Compound & Symmetry & Functional & Result \\
\hline
La3Co3Ag & P63/m & r2SCAN & dNN(Co–Co) 2.35 Å; La–Co nearest-neighbor distance 2.77 Å; La–Ag nearest-neighbor distance 3.38 Å \\
F2 N1 Na1 O4 S2 & P2₁/c, no. 14 & r2SCAN & electron mass in a direction 2° away from the perpendicular to the b–c plane 0.66 m₀; electron mass transverse to that direction 0.64 m₀ \\
F8 H2 Pb1 Si1 & C2/m, no. 12 & r2SCAN shifted to the HSE06 gap+SOC & photon energy hν at the 1 per micron onset of direct absorption 6.03 eV; calculated blueshift of the absorption onset from the bandgap 0.14 eV; photon energy hν at the 10 per micron onset of direct absorption 6.19 eV; α_direct at λ = 589 nm 0.00 per μm; limiting efficiency of a 0.5-micrometre-thick solar cell based on the direct absorption spectrum 0.0 % \\
O7 P2 V1 Zn1 & P1̄, no. 2 & r2SCAN+U & Pugh ratio (K/G) 2.18; longitudinal sound velocity 7.25 km/s; shear wave velocity 3.87 km/s; average sound velocity 4.32 km/s; Debye temperature 577 K; minimum lattice thermal conductivity κ_min 1.7 W/(m K) \\